Calculated properties

Within r²SCAN+rVV10, BaIr₂GaAl [#129] is found to have a magnetic moment of 0.0 Bohr magnetons per atom. Na₂Nb₆C₃O₆ [#193] was studied in DFT-r2SCAN, where its bulk modulus equals 134 GPa. Within DFT-r2SCAN, Sc₂AlSi₂ (100) [#127] is found to have a surface energy of 1.4 J/m². Within DFT-HSE06, Cs8(SH)4(SeH)3F [Pm] is found to have a computed band gap of 4.3 eV. Within DFT-r2SCAN, MnCoB₂ [#2] is found to have a formation energy from the elements of -0.3 eV per atom. Within DFT-r2SCAN, Sc₆Rh₈Pb₃ [#156] is found to have a ρ_calc of 9.47 g cm⁻³, a ΔE vs. competing phases of -4 meV/atom, an E_coh of 5.31 eV per atom and a DOS at the Fermi level of 0.21 per eV per atom. Na2O2 [P-62m] was studied in r²SCAN+rVV10, where its mean specific surface energy of the Wulff polyhedron equals 0.77 J/m², its area fraction of the dominant facet family in the Wulff shape equals 51 %, its equilibrium morphology flatness equals 1, its equilibrium crystal shape (ECS) elongation equals 1.15, its Wadell sphericity of the Wulff polyhedron equals 0.93 and its 5 nm particle formation energy equals -1.161 eV per atom. Mg₂Ga₂Te₂S₃ [#164] was studied in r²SCAN+rVV10, where its ρ_calc equals 4.16 g cm⁻³, its ΔE vs. competing phases equals 22 meV/atom and its E_coh equals 3.69 eV per atom. The (411) surface of VW4Ge2Si [I4/mcm] was studied in DFT-PBEsol, where its surface energy equals 2.5 J/m². Within DFT-r2SCAN, Zr₁₆O₇N₁₇ [#1] is found to have a magnetic moment of 0.0 Bohr magnetons per atom. Within DFT-r2SCAN, MgCu₃ [#221] is found to have a ρ_calc of 6.90 g cm⁻³, a ΔE vs. competing phases of 71 meV/atom, an E_coh of 3.37 eV per atom and a DOS at the Fermi level of 0.30 per eV per atom. Within DFT-r2SCAN, Ti₄AlSnB₃N [#187] is found to have a magnetic moment of 0.0 Bohr magnetons per atom. Within r²SCAN+rVV10, Ti₃Al₂N₂ (0001) [#166] is found to have an electron work function of 4.2 eV. Within TASK, LiBaGa₂AlN₄ [#84] is found to have a computed band gap of 3.3 eV. V₆MoTc₂ [#12] was studied in DFT-r2SCAN, where its average energy of a set of vacancies equals 3.56 eV. Li₂GaAlTe₄ (102) [#82] was studied in r²SCAN+rVV10, where its surface energy equals 0.5 J/m². Within DFT-r2SCAN, Ba₈Hf₃Ta₄O₂₄ [#164] is found to have a bulk modulus of 140 GPa. Sr₈Al₁₂SnO₂₄ (110) [#221] was studied in DFT-r2SCAN, where its surface energy equals 1.1 J/m². ZnVReO₇ [#147] was studied in r²SCAN+rVV10, where its magnetic moment equals 0.0 Bohr magnetons per atom. V₄Mn₅Co [#12] was studied in DFT-r2SCAN, where its G-modulus equals 89 GPa and its Young modulus equals 211 GPa. MgTa₂N₄ [#148] was studied in DFT-r2SCAN, where its formation energy from the elements equals -1.2 eV per atom. Within DFT-r2SCAN, the (110) surface of (NH4)3NaSn4F12 [P1] is found to have a surface energy of 0.2 J/m². Hg₅Cd₁₂GeSe₆S₁₂ [#8] was studied in r²SCAN+rVV10, where its magnetic moment equals 0.0 Bohr magnetons per atom. KMo₄O₈ [#87] was studied in r²SCAN+U+rVV10, where its ρ_calc equals 5.38 g cm⁻³, its ΔE vs. competing phases equals 34 meV/atom and its DOS at the Fermi level equals 0.23 per eV per atom.